Computed values

## Ni₄Sn₃Sb₉ (Cm)
r2SCAN results
mean Bader charge on nickel atoms: -0.35 e
mean Bader charge on tin atoms: 0.25 e
mean Bader charge on antimony atoms: 0.07 e

## Ta4Nb3W (Pmna)
r2SCAN results
mean Bader charge on tantalum atoms: 0.04 e
mean Bader charge on niobium atoms: 0.26 e
mean Bader charge on tungsten atoms: -0.95 e

## La4Rh2Ag (Cc)
r2SCAN results
mean Bader charge on lanthanum atoms: 1.18 e
mean Bader charge on rhodium atoms: -1.77 e
mean Bader charge on silver atoms: -1.19 e

## Ti₃NiIr₂GaAl₂ (Amm2)
r2SCAN results
mean Bader charge on titanium atoms: 1.47 e
mean Bader charge on nickel atoms: -2.35 e
mean Bader charge on iridium atoms: -2.60 e
mean Bader charge on gallium atoms: -0.08 e
mean Bader charge on aluminum atoms: 1.61 e

## Y₄SbPS₂ (P2/m)
r2SCAN results
mean Bader charge on yttrium atoms: 1.77 e
mean Bader charge on antimony atoms: -1.78 e
mean Bader charge on phosphorus atoms: -2.04 e
mean Bader charge on sulfur atoms: -1.63 e

## BaAg₂In₂ (I4/mmm)
r2SCAN results
mean Bader charge on barium atoms: 1.30 e
mean Bader charge on silver atoms: -0.66 e
mean Bader charge on indium atoms: 0.01 e

## Fe₃Co₄ (R3̄m)
r2SCAN results
mean Bader charge on iron atoms: 0.24 e
mean Bader charge on cobalt atoms: -0.18 e

## SrAlOsO6 (P312)
r2SCAN results
mean Bader charge on strontium atoms: 1.72 e
mean Bader charge on aluminum atoms: 2.59 e
mean Bader charge on osmium atoms: 2.78 e
mean Bader charge on oxygen atoms: -1.18 e

## LaFeAs₂ (Pmma)
r2SCAN results
mean Bader charge on lanthanum atoms: 1.57 e
mean Bader charge on iron atoms: 0.41 e
mean Bader charge on arsenic atoms: -0.99 e

## CsCaBiI6 (P312)
r2SCAN+rVV10 results
mean Bader charge on cesium atoms: 0.84 e
mean Bader charge on calcium atoms: 1.52 e
mean Bader charge on bismuth atoms: 1.23 e
mean Bader charge on iodine atoms: -0.60 e

## CaLa₃Ga₄ (P4/mmm)
r2SCAN results
mean Bader charge on calcium atoms: 1.31 e
mean Bader charge on lanthanum atoms: 1.20 e
mean Bader charge on gallium atoms: -1.23 e

## Ti10Sn6Sb (P-31m)
r2SCAN results
mean Bader charge on titanium atoms: 1.06 e
mean Bader charge on tin atoms: -1.54 e
mean Bader charge on antimony atoms: -1.38 e